amorphous SiO2 with 2.1 OSiMe3 and 2.1 OH per nm², band of the symmetric Si-O stretch of OH bonded to Si (mixed with the bend of OH bonded to Si; one mode per cell), 1.5 nm² cell
functional: r²SCAN+rVV10
remark: not checked against measurements; one small patch, and a learned potential made the glass
infrared intensity (per cell, field normal to the surface): 0.9 km/mol

clean Si(001)-2×1, band of the rock of SiH2 bonded to Cl and Ge (one mode per cell) at the reacting site after the step SiH3Cl(g) → SiH2Cl* + H* (at the two atoms of one dimer (bare Si and bare Ge)), 2.4 nm² cell
functional: DFT-PBEsol
remark: not checked against measurements; the product may have lower forms
infrared intensity (per cell, field normal to the surface): 1.1 km/mol

β-Si$_3$N$_4$(0001) surface terminated with 6.0 NH$_2$ and 6.0 NH per nm², band of the bend of NH bonded to two Si (the higher in wavenumber of 2 such; one mode per cell) at the reacting site after the step Ru(dmbd)(CO)3 → Ru(dmbd)(CO)2* + CO (dmbd = 2,3-dimethylbutadiene), 1.5 nm² cell
functional: rev-vdW-DF2
remark: not checked against measurements; the product may have lower forms
infrared intensity (per cell, field normal to the surface): 10 km/mol

amorphous InGaZnO$_4$ with 6.9 OH/nm², band of the symmetric Al-C stretch of CH3 bonded to Al (mixed with the rock of CH3 bonded to Al; one mode per cell) at the reacting site after the step O-H* + AlMe3 → O-AlMe2* + CH4, 1.2 nm² cell
functional: rev-vdW-DF2
remark: not checked against measurements; one small patch, and a learned potential made the glass; the product may have lower forms
infrared intensity (per cell, field normal to the surface): 1.2 km/mol